DFT results

We ran r²SCAN ΔSCF on r²SCAN+rVV10 geometries on a surface O atom (bonded to 2 La, and to Ti of the adsorbate; level with the adsorbate-free surface's top heavy atom; one of 2 alike) beside the adsorbed product of the step O-H* + O-Ti(NMe2)3* → (O)2Ti(NMe2)2* + HNMe2 (earlier: Ti(NMe2)4 binds at O-H and loses NMe2 as HNMe2) on hydroxylated hexagonal La2O3(0001), with 10.0 OH per nm² (coverage 0.83 per nm²) (remark: its lab check passed, but had no case like this; one of several forms of this termination; the surface is metastable, as it has a lower form; the substrate's O line converged slowly; the product may have lower forms) and found that its ΔBE_initial(O 1s) vs. substrate peak is 0.85 eV.